First-principles data

Task: estimate the DFT (PBEsol) result for SrCaAuAg in F-43m, cubic.
Answer: length of lattice vector a 7.403 Å, density 7.082 g/cc, average nearest-neighbor distance ⟨dNN⟩ 3.205 Å and minimum atomic pair distance r_min 3.205 Å

Task: estimate the SCAN result for a C-on-N substitution (C_N) (site 1 of 8) in ordered Sc0.5In0.25Al0.25N in Pmm2, orthorhombic (C doping level: 6.25%) (remark: doubtful: the moment doesn't fit the electron count, so bands are partly filled on this k-mesh).
Answer: total magnetic moment per cell 0.890 Bohr magnetons and largest single-site spin moment (m_max) 0.256 Bohr magnetons